DFT results

ordered HgTe₀.₅S₀.₅ (I4̄2d, no. 122), temperature: 300, doping: 20 by a relaxation time of 10 fs in r²SCAN with spin-orbit coupling -> p-type PF_max (300 K, τ = 10 fs) 5.1 μW/(cm K²)